DFT (PBE) run on orthorhombic SnAl2 [Immm, no. 71] finished: longest Sn bond length in the first coordination shell = 3.219 Å
DFT (PBEsol) run on orthorhombic PtPdSn8 [C222, no. 21] finished: longest Sn bond length in the first coordination shell = 2.797 Å
DFT (r2SCAN) run on Sn2Ge3Si3 [Pm], -1.2% biaxial strain in the (001) plane finished: longest Sn bond length in the first coordination shell = 2.633 Å, lattice strain Δd/d0 of the (001) planes = 0.503 %
DFT (PBE) run on orthorhombic Sn3SiGe4 [Amm2, no. 38], uniaxial strain ∥ [001]: +1.6% finished: longest Sn bond length in the first coordination shell = 2.798 Å, mean lateral strain ε_lat = -0.467 %